* silicon at the Σ5 (310)[001] symmetric tilt grain boundary in bcc molybdenum, one impurity atom per 0.78 nm²: r²SCAN (remark: not checked against measurements) FS segregation energy with the solute in its most stable site on either fracture surface, substitutional site in bulk Mo as zero (negative = bound) -1.60 eV